HISS predicts that an N dangling bond backed by two Si in which Se replaces the N, close to the interface of Si₃N₄ and the polar faces of GaN (depth 5.4 Å in a-Si₃N₄ from interface 1 with the Ga face (0001) of GaN) (remark: one site in one model; the defect moves or rebonds away from this site; the same calculation in HSE06 missed its lab check) has an E(+2/0) − E_V, with E_V of GaN of 1.87 eV.

HISS gives V_N near the Al₂O₃/GaN(0001) interface (d = 0.9 Å into GaN, interface 2: N-polar GaN(0001̄)/Al₂O₃) (remark: one site in one model; a metastable level in HSE06; the same calculation in HSE06 missed its lab check) an E(+2/+1) − E_V, with E_V of GaN of 1.14 eV.

HISS gives an O vacancy near the interface of SiO2 on the polar faces of GaN (1.2 Å into the amorphous SiO2 from interface 1, the Ga face, (0001), of GaN against SiO2) (remark: one site in one model; the same calculation in HSE06 missed its lab check) an E(+2/0) − E_V, with E_V of GaN of 2.90 eV.

TASK predicts that a Ga vacancy near the interface of a HfO₂ layer on a GaN(0001) substrate (1.6 Å into GaN from interface 2, N-polarity (0001̄) face of GaN touching HfO₂, 4 bonds to N) (remark: one site in one model; the defect moves or rebonds away from this site; includes a wider rearrangement of the stack; not converged with the cell's size; the same calculation in HSE06 missed its lab check) has an E(+4/+2) − E_V, with E_V of GaN of 0.26 eV.

HISS predicts that a Ga vacancy near the interface of an Al₂SiO₅ layer on a GaN(0001) substrate (6.1 Å inside GaN from its Ga-polar (0001) interface with Al₂SiO₅ (interface 1), bonded to 4 N) (remark: one site in one model; a metastable level in HSE06; a broken-symmetry spin state; the same calculation in HSE06 missed its lab check) has an E(+1/0) − E_V, with E_V of GaN of 1.47 eV.